a-InGaZnO4 (low density, 5.53 g/cc), hydroxyl's O at interstitial H (charge +1) by r2SCAN with half a core hole (remark: such values missed their lab check; a learned potential made the glass; some sites aren't minima in HSE06; some sites include a lasting rearrangement of the glass) -> centroid of the O K-edge absorption (over 528 to 548 eV, with 1 eV broadening, calibrated to ZnO's measured peak, highest of 37 sites) 540.59 eV, scatter (1σ) of the centroid of the O K-edge absorption (over 37 sites) 0.23 eV, centroid of the O K-edge absorption (over 528 to 548 eV, with 1 eV broadening, calibrated to ZnO's measured peak, mean over the 7 sites where it's bonded to 1 Ga and 2 Zn) 540.20 eV, centroid of the O K-edge absorption (over 528 to 548 eV, with 1 eV broadening, calibrated to ZnO's measured peak, mean over the 6 sites where it's bonded to 2 In) 539.91 eV, centroid of the O K-edge absorption (over 528 to 548 eV, with 1 eV broadening, calibrated to ZnO's measured peak, mean over the 5 sites where it's bonded to 2 In and 1 Zn) 539.96 eV, centroid of the O K-edge absorption (over 528 to 548 eV, with 1 eV broadening, calibrated to ZnO's measured peak, mean over the 3 sites where it's bonded to 3 In) 540.03 eV